Simulation summary

Sb4N6S (space group Pnnm) / DD-r2SCANH / calculated lowest direct band-gap energy E_dir 2.209 eV
β-silver aluminium oxide, +1% biaxial strain in the (001) plane / DFT-PBEsol / calculated lowest direct band-gap energy E_dir 0.954 eV